DFT results

Compound  Symmetry  Case  Theory  Remark  Defect formation energy E^f for a mid-gap Fermi level [eV]
Al2Sn(BO3)2F2  I41/amd  In on Sn's site, in the growth that favours it most  r²SCAN with HSE06 band edges  -  1.22
Cu2CdGeSe2S2  C2  S on Se's site, in the growth that favours it most  r²SCAN with HSE06 band edges  -  0.05
Al2Si2O7  C2/c  nitrogen substituting for oxygen (N_O), 8f site at (0.22, 0.27, 0.37), most favorable growth conditions for the defect  r²SCAN with HSE06 band edges  further charges may be stable  1.93
CdZnTe2  P-4m2  hydrogen interstitial (H_i), at the defect's most favorable μ limit  r²SCAN+rVV10 with HSE06 band edges  -  2.10